Calculated properties

r2SCAN meta-GGA run on CaHf(BO3)2 in R-3 finished: mass density = 4.97 g/cm^3, energy relative to the most stable decomposition products = -2 meV per atom, cohesive energy = 6.98 eV per atom